Crystal, Symmetry, Functional, Result
LaZn2P2, I4/mmm, HSEsol, V/N 18.3 Å3/atom
Sn3GeSe4, Pm, DD-RSH-CAM, calculated Eg^dir 1.360 eV